DFT results

| Crystal | Symmetry | Case | Functional | Calculated band gap E_g [eV] | measured |
|---|---|---|---|---|---|
| InAlN2 | P3m1 | (11-20) surface, 9.8 Å film | PBE0@PBE | 2.8 | Al0.5In0.5N (alloy, wurtzite, P63mc): optical gap = 2.56 eV (film, sputtered on sapphire, degenerate n-type 10^20-10^21 cm-3, Burstein-Moss shifted) |